Pb3Zr2TiO9 [Pm, #6], +0.8% equibiaxial strain in (010) by DFT (PBEsol) → E_strain 1.065 meV per atom, direction-averaged in-plane stress σip (positive for tension) 1.579 GPa
HfTiZr2O8 [P-1], +3% biaxial strain in the (001) plane, other dimensions held by hybrid DFT (HSE06) → calculated electronic band gap 3.86 eV